Simulation summary

GaAl3BAs5(100) surface in Imm2, no. 44, film thickness 7.7 Å by r²SCAN => calculated VBM–CBM gap 0.69 eV
Pt3In2Sb in Cmcm, (010) surface, 7.1 Å film by PBEsol => vacuum work function 4.33 eV
TiFeCoGa in F-43m, no. 216, Vac(Fe)^0 center, vs. pure elements, 32 atoms/cell by MS-PBEl (remark: doubtful: it includes the strain energy of another functional's geometry) => ΔE_f 1.27 eV
Ir3Si in I4/mcm, no. 140, In(Ir) center (13-fold site), on 1 of 24 sublattice sites by PBEsol => average DOS within approximately ±0.4 eV of the Fermi level 0.548 states/eV per atom
Sc4PdNi2Cu in R-3m, no. 166, Vac(Pd)^0 center, supercell size: 32 atoms by r2SCAN+SOC => average DOS within approximately ±0.4 eV of the Fermi level 0.684 states/eV per atom
MgHf2Ni9 in P4/mmm, no. 123, W(Hf) center, on 1 of 8 sublattice sites by PBEsol => substitution energy E_sub 1.11 eV
BiSbSSe2 in P2/m by r2SCAN+D3(BJ) => volume per atom 27.1 A^3/atom
Al6Ge5 in R-3c, no. 167, Mo(Al) center, on 1 of 24 sublattice sites by r²SCAN => unit cell dimension a 11.36 Å, c 11.63 Å, mean distance between the dopant and its 5 nearest neighbours 2.608 Å, volumetric strain based on volume per atom -0.788 %